DFT results

| Crystal | Case | Theory | Remark | Ek of HF normal to the surface (t = 16.3 fs) [eV] | Ek of HF normal to the surface (t = 32.8 fs) [eV] | Ek of HF normal to the surface (t = 49.3 fs) [eV] | Ek of HF normal to the surface (t = 68.8 fs) [eV] | Ek of HF normal to the surface (t = 88.3 fs) [eV] | Ek of HF normal to the surface (t = 109.3 fs) [eV] |
|---|---|---|---|---|---|---|---|---|---|
| rearranged amorphous SiO2 with free OH, then modified by adding 5.5 HF per nm² | recoil ejection of HF from the surface, HF with no covalent bonds to the surface and its F 2.78 Å below the highest atom, kicked as a whole along the outward normal with 1.144 eV, 1.45 nm² cell, 0 K, single trajectory | r2SCAN molecular dynamics | may be off, as the trajectory didn't conserve energy well; a learned potential made the glass | 1.03 | 0.93 | 0.81 | 0.69 | 0.59 | 0.48 |